Computed values

Mg2Cu3Si (P63/mmc), (0001) top surface, current along [11-20], single crystal with fully diffuse surfaces by r2SCAN + a Boltzmann size-effect model (remark: not checked against measurements; its bulk resistivity comes from a calculation that missed its lab check) -> resistivity of a 5 nm wide square wire at 295 K 33.7 μΩ·cm, resistivity of a 10 nm wide square wire at 295 K 23.3 μΩ·cm, resistivity of a 20 nm wide square wire at 295 K 17.2 μΩ·cm
B20 CoSi, Fuchs–Sondheimer p = 0, no grain-boundary scattering, averaged over orientations by RPBE + a Boltzmann size-effect model (remark: not checked against measurements; its bulk resistivity comes from a calculation that missed its lab check; leaves out conduction by topological surface states) -> resistivity of a 5 nm wide square wire at 295 K 319 μΩ·cm, resistivity of a 10 nm wide square wire at 295 K 205 μΩ·cm, resistivity of a 20 nm wide square wire at 295 K 142 μΩ·cm, resistivity of a 50 nm wide square wire at 295 K 99.8 μΩ·cm